First-principles data

| Crystal | Method | Remark | Shortest bond from adsorbate Ta to surface N [Å] | Shortest bond from adsorbate Ta to surface Ta [Å] | Shortest bond from adsorbate Cl to surface Ta [Å] | Shortest bond from adsorbate N to surface Ta [Å] | Longest Ta-Cl bond length within the adsorbate [Å] | Ta-N bond length within the adsorbate [Å] |
|---|---|---|---|---|---|---|---|---|
| Ta(NH)Cl₄ adsorbed on (101̄1)-oriented ε-TaN terminated by nitrogen atoms | rev-vdW-DF2 | a bond is so stretched that an adsorbate may be little more than its pieces; some starts fell apart, so it may be short-lived | 2.01 | 2.83 | 2.39 | 2.19 | 2.66 | 1.99 |